DFT results

According to PBEsol, Li3MgLa2Pd4 (C222, no. 21) (remark: doubtful) has a mixing energy relative to Mg2LaPd2 and Li2LaPd2 in the I4/mmm structure of -12.26 meV/atom.